{"formula": "Al(100)/WB(112) junction, lattice match 2", "xc": "r2SCAN+rVV10", "work of separation [J/m²]": 2.92, "shortest distance across [Å]": 2.18, "contact potential [eV]": -0.531}